Within DFT (r2SCAN), Cd2SnGeO6 in R3 is found to have a formation enthalpy of -1.59 eV atom⁻¹.
ordered Zr0.5Ti0.5O2 in P-4m2 was studied in DFT (PBE), where its formation enthalpy equals -3.27 eV atom⁻¹. Measurements on ZrTiO4 (Pbcn) find a formation enthalpy of -2024.1 kJ/mol (298 K).